DFT results

| compound | space group | system | functional | remark | ΔEf [eV] |
|---|---|---|---|---|---|
| TiHf₆C₅N₂ | #8 | neutral N vacancy (V_{N}) (next to 6 Hf), 42-atom supercell, elemental reference states | r²SCAN | doubtful | 3.60 |
| In₂Sc₄O | #139 | neutral In-on-Sc antisite defect (In_{Sc}) (10-fold site), 35-atom supercell, elemental reference states | PET-OMAD-S (machine-learned potential) | - | 0.97 |
| ZrCu9In2 | R-3m | neutral Cu vacancy (site 2 of 3), 36-atom cell, from the pure elements | PBEsol | - | 1.31 |
| Ba5Pd2Au | Fmmm | neutral Pd vacancy, 32-atom cell, from the pure elements | PBEsol | doubtful: it relaxed to a cell whose proportions differ from the given one's by over 8% | 1.47 |